Calculated properties

formula & case & functional & remark & length of the breaking Sc-N bond in the transition state [angstrom] & magnitude of the TS imaginary frequency with the slab atoms held fixed [cm⁻¹] & Q$_{ads}$^TS (Bader, net) [e] & zero-point vibrational energy correction to the forward reaction barrier [eV] \\
\hline
reaction Sc(Me-amd)3* → Sc(Me-amd)2* + Me-amd* on Al/Sc-terminated Al3Sc(111) precovered with 2.0 Me-amd per nm² & 2.03 nm² cell, Me-amd: N,N'-dimethylacetamidinate & rev-vdW-DF2 & the layer rearranges into a higher form than its reference, and a lower one may exist & 3.60 & 88 & -0.69 & 0.06 \\